{"compound": "monoclinic Zr₄V₃CrGe₄", "space_group": "C2/m", "system": "at 5 GPa", "method": "DFT-PBEsol", "density of states within about 0.4 eV of the Fermi level [states/eV per atom]": 0.505}
{"compound": "KMgCuS2", "space_group": "P2/c", "system": "at 4.5 GPa", "method": "DFT-HSE06", "calculated smallest direct gap [eV]": 3.184}